Calculated properties

Calculations on random substitution of copper by molybdenum in Cu (space group Fm-3m) (2.9 defects per 100 lattice sites, initialized ferromagnetically, no phonons, orientationally averaged, Mott two-current model without spin mixing) with LDA + Kubo-Greenwood on PBEsol geometries (remark: over 15% unsure, as the sampled cells differ; spin mixing could raise it; relaxed without spin) yield an electrical resistivity in the T → 0 limit of 41.1 μΩ·cm and a ratio of residual resistivity ρ0 to defect content of 14 μΩ cm per % of sites.

Calculations on random substitution of copper by rhenium in CuAl2 (space group I4/mcm) (36% of Cu sites, equivalent to 11.9 per 100 total lattice sites, no thermal vibrations, isotropic average) with LDA + Kubo-Greenwood on PBEsol geometries (remark: not fully relaxed) yield an electrical resistivity in the T → 0 limit of 99.3 μΩ·cm and a ratio of residual resistivity ρ0 to defect content of 8.3 μΩ cm per % of sites.